First-principles data

aqueous Si-Br hydrolysis on post-halogen-etch Si (Si(SiH₃)₃-Br cluster) with H₃O⁺ as the acid, no additional explicit H2O molecules, 1 mol/L etchant, direct route without an adduct by ωB97M-V/SMD//B3LYP-D4 (remark: this method missed its lab check; with so few waters the barrier may be far off) => ΔG‡ at 25 °C (maximum rise in G from the reactants or any prior minimum) 198.7 kJ mol⁻¹, log10(k_Eyring/s⁻¹) per bond at 25 °C with 1 mol/L etchant -22.0, decimal logarithm of the second-order Eyring rate coefficient per bond in dm³ mol⁻¹ s⁻¹ at 25 °C and infinite dilution -22.0
MoSi₂ (I4/mmm), one B atom captured by the Mo monovacancy, B with 4 Si and 3 Mo neighbors by r2SCAN+rVV10 on rescaled r2SCAN geometries (remark: not checked against measurements) => Eb of interstitial B to the vacancy (no ZPE, Eb > 0 for attraction) 0.65 eV, trapping energy of interstitial boron at the vacancy (positive if trapping is favourable, including r2SCAN zero-point energy) 0.65 eV
AlAs (F-43m) with Ge on 6.25% of the Al sites (1.4×10²¹ cm⁻³), periodic array of neutral dopants, at the undoped r2SCAN lattice, no spin-orbit coupling by LAK on r2SCAN geometries (remark: not checked against measurements) => calculated mean energy of the majority-spin Ge s level in the gap above the valence band edge 1.85 eV, calculated bottom of the Ge s in-gap level in the majority-spin channel, referenced to the valence band maximum 1.58 eV, calculated top of the majority-spin-channel Ge s defect band in the gap, referenced to the VBM 1.95 eV, filling of the majority-spin Ge s level in the gap 98 %, percentage of the majority-spin Ge s in-gap level residing on the Ge atom 30 %
O interstitial near the amorphous ZrO₂/amorphous Al₂O₃ interface, 5.3 Å deep in a-ZrO₂ from interface 1, 1 O + 2 Zr bonded in charge state +2, 3 Zr bonded in charge state -2 by HISS (remark: one site in one model; not converged with the cell's size; its depth differs with its charge; the same calculation in HSE06 missed its lab check) => effective correlation energy U for defect charge q = 0 1.14 eV, effective correlation energy U for defect charge q = -1 -1.88 eV
ordinary bond between two As atoms in the near-interface region of Al₂O₃ on (001)-oriented, As-terminated In₀.₅Ga₀.₅As, 1.2 Å into the In0.5Ga0.5As from interface 1, the upper As-terminated (001) face of In0.5Ga0.5As against Al2O3, total charge 0, reaction: among the atoms of As-As + NH3, a step that breaks As-Al, O-Al and N-H and forms As-H by r2SCAN+rVV10 + transition-state theory with a kT/h prefactor (remark: one path at one site in one model; a more direct path may be much lower; the products have a lower arrangement; not checked against measurements) => base-10 logarithm of the reverse rate constant (s⁻¹) including zero-point energy at 125 °C 1.1, base-10 logarithm of the reverse rate constant (s⁻¹) including zero-point energy at 400 °C 6.1
amorphous In-Zn oxide (In:Zn = 2:1), In atom (bonded to 5 O; 3.30 Å from the defect) at an O vacancy holding two H (charge +2; as one H on metal and a hydroxyl; the missing O was bonded to 1 In and 2 Zn; nearest metals Zn at 1.7 Å, In at 2.1 Å, Zn at 2.5 Å, In at 3.4 Å and In at 3.5 Å) by HSE06 on r2SCAN geometries (remark: such values missed their lab check, which had only other elements; a learned potential made the glass) => ¹¹⁵In quadrupole coupling C_Q (eQV_zz/h) 191 MHz
the aqueous cleavage of the Si-O bond of Si(NH2)3-OSiH3 (a cluster model of silicon oxynitride) by H2F3⁻, 3 further explicit waters, etchant at 1 mol/L, an alternative to the lowest path found, associative path by r2SCAN-D4/SMD//B3LYP-D4 (remark: this method missed its lab check) => ΔG‡ at 25 °C (maximum rise in G from the reactants or any prior minimum) 84.7 kJ mol⁻¹
α-cristobalite SiO2(101) with 4.9 single silanols per nm², reaction O-H* + Pd(acac)2 → O-Pd(acac)* + Hacac (first ligand exchange), 1.63 nm² cell by RPBE//r2SCAN+rVV10 (remark: r2SCAN+rVV10 missed its lab check on barriers; the path ends above the lowest product, and the step's own rise may be far lower) => effective activation barrier E_eff (maximum height of any state above any preceding state, desorption included) 1.55 eV
rhombohedral perovskite LaAlO₃, La vacancy defect (Vac(La)), net spin moment: 5 μB for charge +2, 4 μB for charge +1 by DD-r2SCAN (remark: a real capture probably passes through an excited state; the carrier changes its orbital on the way; from an extrapolated curve; such barriers missed their lab check, and real ones can be far lower) => classical barrier for hole capture at charge state +1 (configuration-coordinate diagram) 0.04 eV, Marcus barrier for hole capture in charge state +1 0.04 eV
PbF₂(s) (Fm-3m), etch reaction PbF2(s) + 2 HCOOH(g) → Pb(HCOO)2(g) + 2 HF(g) by HSE06-D3(BJ)//r2SCAN+rVV10 (remark: only r2SCAN+rVV10 has a lab check's verdict) => net reaction energy per atom removed 2.04 eV
Mo(110), with half a layer of O in threefold hollows (2×1), N atom (in C3H8N; bonded to 2 C, and to 2 Mo of the surface) of reacted Zr(NEtMe)4 (split into C9H24N3Zr (on Mo and O) and C3H8N (on Mo)), coverage 0.55 per nm² by PBEsol ΔSCF on r2SCAN+rVV10 geometries (remark: not checked against measurements; other products may be lower) => core-level N 1s binding-energy shift (relative to N bonded to 2 C and Zr in gaseous Zr(NEtMe)4, after adding the adsorbate-free surface's work function) 0.69 eV
amorphous oxide of In and Ga in the atomic ratio 1:1, In atom (bonded to 5 O at 2.09 to 2.21 Å), defect-free, melt-quenched sample 5 by LAK on r2SCAN geometries (remark: such values missed their lab check, which had only other elements; a learned potential made the glass) => ¹¹⁵In quadrupole coupling C_Q (eQV_zz/h) 83 MHz
fluorinated (0001)-oriented alpha-phase Al₂O₃, fluorine areal density 15.3×10¹⁴ cm⁻², reaction Al* + 3 F* + 2 iPrOH(g) → Al vacancy + AlF(OiPr)2(g) + 2 HF(g) at a top Al atom (originally bonded to 3 O and 3 F), A = 1.37 nm² per surface cell by r2SCAN+rVV10 (remark: this method missed its lab check on which materials etch) => net reaction energy per atom removed 5.81 eV
luzonite Ga₀.₇₅Al₀.₂₅As, substitutional Fe on the Al site (Fe(Al)), ordered phase of the alloy by DD-RSH-CAM (remark: this method missed its lab check) => upper limit of the stable charge-state range 0.00 e, minimum stable charge state -1 e
Zr (P6₃/mmc), Cr_Zr at the prismatic ⟨a⟩ edge dislocation, Burgers vector b = 1/3⟨11-20⟩, dislocation line ∥ [0001], glide plane (1-100), defect spacing along the line 10.2 Å by GGA-PBEsol => nearest-neighbor distance of Cr at the dislocation core 2.53 Å, Löwdin charge on Cr at the dislocation core 0.26 e, distance r from the core center, most stable site 1.8 Å, percentage excess in Voronoi volume at its preferred site in the pristine core -4.2 %
wurtzite AlN (P63mc), Hf on Al's site next to Zn on Al's site, in its lowest form at each charge by HSE (remark: not checked against measurements) => min eig(Pij), elastic dipole tensor, q = +1, EF − E_VBM = 0 (positive for expansion) 14.7 eV, median eigenvalue of Pij for q = +1 and EF = Ev (positive = lattice expansion) 16.2 eV, most positive principal value of the elastic dipole tensor for charge state +1, Fermi level pinned at the VBM (positive for an expansive defect) 16.3 eV